DFT results

1. defect chalcopyrite CdAl2Te4 [I-4], -1.5% biaxial strain in the (001) plane: RPBE+D3 directional harmonic mean hole mass ⟨1/mh*⟩⁻¹ 0.289 m₀
2. Na3BrI2 [P-3m1, #164]: DFT-PBE directional harmonic mean hole mass ⟨1/mh*⟩⁻¹ 0.894 m₀
3. As3N5 [Imm2]: DFT-r2SCAN directional harmonic mean hole mass ⟨1/mh*⟩⁻¹ 1.388 m₀
4. GeSi3O8 [C2], +1% biaxial strain in the (001) plane: rev-vdW-DF2 directional harmonic mean hole mass ⟨1/mh*⟩⁻¹ 2.226 m₀
5. NiSnNb2O8 [C2/m, #12], +1% biaxial (001) strain at constant perpendicular cell length: DFT-PBE (remark: doubtful) directional harmonic mean hole mass ⟨1/mh*⟩⁻¹ 7.090 m₀
6. ordered Cd0.25Mg0.75S0.75Te0.25 [P3m1, #156], -1% equibiaxial strain in (0001): DFT-r2SCAN directional harmonic mean hole mass ⟨1/mh*⟩⁻¹ 0.481 m₀, elastic strain energy 1.607 meV/atom, average of the two in-plane principal stresses (tension taken as positive) -0.930 GPa
7. GaCdInO4 [R3m, #160]: DFT-PBEsol (remark: doubtful) directional harmonic mean hole mass ⟨1/mh*⟩⁻¹ 0.911 m₀
8. SnMgO2 [P4mm, #99]: mBJ directional harmonic mean hole mass ⟨1/mh*⟩⁻¹ 1.931 m₀
9. SnZnO2 [P4mm, #99]: r2SCAN+rVV10 (remark: doubtful) directional harmonic mean hole mass ⟨1/mh*⟩⁻¹ 1.006 m₀
10. GaAl6N7 [R3m, #160], -1.5% equibiaxial strain in (0001): DFT (LDA) directional harmonic mean hole mass ⟨1/mh*⟩⁻¹ 0.731 m₀
11. ZnAl6SnN8 [Pm, #6], uniaxial [010] strain of -4.5%: r2SCAN+D3(BJ) directional harmonic mean hole mass ⟨1/mh*⟩⁻¹ 0.723 m₀
12. Sr2ZrPbO6 [C2/m, #12]: r2SCAN+rVV10 (remark: doubtful) directional harmonic mean hole mass ⟨1/mh*⟩⁻¹ 2.260 m₀
13. InAlO3 [R3c, #161]: WC directional harmonic mean hole mass ⟨1/mh*⟩⁻¹ 2.812 m₀
14. BaCaMg4Bi4 [P2/m]: DFT-PBEsol directional harmonic mean hole mass ⟨1/mh*⟩⁻¹ 0.093 m₀
15. ordered Sc0.2In0.4Al0.4N [C2/m, #12]: DFT-PBE directional harmonic mean hole mass ⟨1/mh*⟩⁻¹ 0.703 m₀
16. SrSnBr2I2 [R3m]: rev-vdW-DF2 directional harmonic mean hole mass ⟨1/mh*⟩⁻¹ 2.132 m₀
17. T2-MgAl2C2: DFT (LDA) directional harmonic mean hole mass ⟨1/mh*⟩⁻¹ 0.617 m₀
18. MgZnPI [P3m1]: DFT-PBEsol directional harmonic mean hole mass ⟨1/mh*⟩⁻¹ 0.506 m₀
19. KLiTa2O6 [R32]: DFT-PBEsol directional harmonic mean hole mass ⟨1/mh*⟩⁻¹ 2.216 m₀
20. demicheleite-(Br) (bismuth sulfobromide) [Pnma, #62], -2% equibiaxial strain in (010): r2SCAN+D4 directional harmonic mean hole mass ⟨1/mh*⟩⁻¹ 0.969 m₀
21. AuReO4 [I4_1/a, #88]: LAK directional harmonic mean hole mass ⟨1/mh*⟩⁻¹ 1.687 m₀
22. Al2PAs [P3m1]: DFT-PBE directional harmonic mean hole mass ⟨1/mh*⟩⁻¹ 0.364 m₀
23. Al3PAs2 [C222, #21]: DFT-PBE directional harmonic mean hole mass ⟨1/mh*⟩⁻¹ 0.265 m₀, configurational energy (I-4m2 ordering taken as zero) -0.586 meV/atom
24. 1T-hafnium diselenide [P-3m1, #164]: r2SCAN+rVV10 directional harmonic mean hole mass ⟨1/mh*⟩⁻¹ 0.396 m₀
25. AlAsS2Se2 [P-4, #81], uniaxial [110] strain of -1%: PBE+D3(BJ) (remark: doubtful: the differences between the cells may be largely numerical noise or rounding) directional harmonic mean hole mass ⟨1/mh*⟩⁻¹ 0.659 m₀
26. MgGeO3 [C2/m], +1.5% uniaxial strain along [100], other dimensions held: DFT-PBE (remark: doubtful) directional harmonic mean hole mass ⟨1/mh*⟩⁻¹ 3.092 m₀
27. silicon phosphide, 2D slab, +1% in-plane biaxial strain: LAK directional harmonic mean hole mass ⟨1/mh*⟩⁻¹ 1.445 m₀
28. ordered Sn0.5Si0.5O2 [C2, #5]: DFT-r2SCAN (remark: doubtful) directional harmonic mean hole mass ⟨1/mh*⟩⁻¹ 8.001 m₀
29. MgCdZn4O6 [P2/m, #10]: DFT-r2SCAN (remark: doubtful) directional harmonic mean hole mass ⟨1/mh*⟩⁻¹ 0.740 m₀
30. In5AlP3As3 [P3m1, #156], +1.8% shear deformation between [11-20] and [1-100]: DFT-PBEsol (remark: doubtful: the gap is so narrow that the bands may be inverted) directional harmonic mean hole mass ⟨1/mh*⟩⁻¹ 0.070 m₀
31. Mg3MnO4 [Pm-3m, #221], +2% equibiaxial strain in (001): DFT-PBEsol directional harmonic mean hole mass ⟨1/mh*⟩⁻¹ 1.355 m₀, largest atomic spin magnetic moment 4.260 μB, elastic strain energy 6.046 meV/atom, average of the two in-plane principal stresses (tension taken as positive) 5.018 GPa
32. Hf2TiS6 [C2/m], +1% biaxial strain in the (001) plane: r2SCAN+D3(BJ) directional harmonic mean hole mass ⟨1/mh*⟩⁻¹ 0.713 m₀, elastic strain energy 2.149 meV/atom, average of the two in-plane principal stresses (tension taken as positive) 1.753 GPa